- La4Ag3Sn in I4/mmm, (100) surface, 10.8 Å film: PET-OMat-S (machine-learned potential) surface energy per unit area 0.61 J m⁻²